rhombohedral Ge3Bi2S6 [R3m, no. 160] was studied in rVV10, where its calculated band gap equals 0.00 eV.

Within DFT (r2SCAN), NiWO4 [P2/c] (remark: not the ground state) is found to have a calculated band gap of 1.71 eV. In experiments on NiWO4 (P2/c), the band gap is 2.97 eV (wolframite).

orthorhombic NiAl [Pmmn, no. 59] was studied in SCAN+rVV10, where its calculated band gap equals 0.00 eV. Measurements on NiAl (CsCl structure, Pm-3m) find a band gap of 0 eV (metallic, no gap).

orthorhombic ZnTiO3 [Cmc2_1, no. 36] (+3% uniaxial strain parallel to [010]) was studied in hybrid DFT (HSE06), where its calculated band gap equals 3.79 eV. Experiment gives unstrained ZnTiO3 (R-3) a band gap of 3.1 eV.

orthorhombic Ag2InSn [Amm2, no. 38] was studied in optB86b-vdW, where its calculated band gap equals 0.00 eV.

cubic MgSiF6 [Fm-3m, no. 225] was studied in PBEsol+D3, where its calculated band gap equals 7.26 eV.

Within DFT (PBEsol), tetragonal NbNi [P4/mmm, no. 123] (lattice fixed to that of VNi) is found to have a calculated band gap of 0.00 eV.

BSeCl [Amm2] (-1% uniaxial strain along [010]) was studied in HISS, where its calculated band gap equals 3.31 eV.

monoclinic Sr2CAs2BrI [Cm, no. 8] was studied in GW (G₀W₀@r²SCAN), where its calculated band gap equals 2.42 eV.

tetragonal CuHg2InSe4 [I-4, no. 82] (+0.5% (001) biaxial strain) was studied in r²SCAN+D3(BJ), where its calculated band gap equals 0.00 eV.

Within hybrid DFT (HSE06), rhombohedral ZnZrO3 [R-3, no. 148] is found to have a calculated band gap of 5.67 eV.

Within hybrid DFT (HSE06), Nb5Cu [Cmmm] is found to have a calculated band gap of 0.00 eV.

tetragonal ordered Mg0.5Cd0.5Te [P-4m2, no. 115] (+1.5% (001) biaxial strain) was studied in DFT (r2SCAN), where its calculated band gap equals 1.92 eV.

Within GW (G₀W₀@r²SCAN), Ca2AuN [R3m] is found to have a calculated band gap of 0.99 eV.

Within GW (G₀W₀@HSE06), trigonal MgZn2S2Se [P3m1, no. 156] is found to have a calculated band gap of 3.46 eV.

monoclinic KRbLaYTe4 [P2/m, no. 10] (+1.6% (001) biaxial strain) was studied in DFT (LDA), where its calculated band gap equals 1.45 eV.